Calculated properties

Task: estimate the r2SCAN result for lead metatantalate [R-3m].
Answer: calculated density 9.06 g cm⁻³ and cohesive energy per atom 6.74 eV per atom

Q: What does r2SCAN+U give for Y₂CoTiO₆ [P2₁/m]?
A: The calculated density is 5.54 g cm⁻³ and the E_compound − E_competing phases is 9 meV per atom.

Q: What does r2SCAN+rVV10 give for Th₂SnSe₅ [Amm2]?
A: The calculated density is 7.62 g cm⁻³, the E_compound − E_competing phases is 155 meV per atom, the cohesive energy per atom is 5.20 eV per atom and the DOS(E_F) is 0.03 per eV per atom.

Q: What does PBE give for Mn2RhIr [P4/mmm]?
A: The calculated density is 12.58 g cm⁻³, the E_compound − E_competing phases is 1 meV per atom, the cohesive energy per atom is 5.50 eV per atom and the DOS(E_F) is 0.52 per eV per atom.